Calculated properties

formula & space group & case & theory & result \\
\hline
TiGeSi2O8 & Immm & +1% biaxial strain in the (100) plane & HSE & calculated VBM–CBM gap 3.45 eV \\
ordered Ge$_{0.25}$Si$_{0.75}$O$_2$ & #5 & +1.6% biaxial strain in the (001) plane & PBE+D3(BJ) & direction-averaged hole mass m$_h$ (harmonic mean) 2.401 m_e \\